Computed values

Al2CO (space group R-3m) | r2SCAN | ΔHf: -1.45 eV atom⁻¹
Mo2Si (space group P-31m, #162) | TM | ΔHf: 0.30 eV atom⁻¹
Sn2Si3 (space group C2/m, #12) | optPBE-vdW (remark: doubtful: it includes the strain energy of another functional's geometry) | ΔHf: 0.13 eV atom⁻¹
YTi3 (space group Cmcm, #63) | PBEsol | ΔHf: 0.21 eV atom⁻¹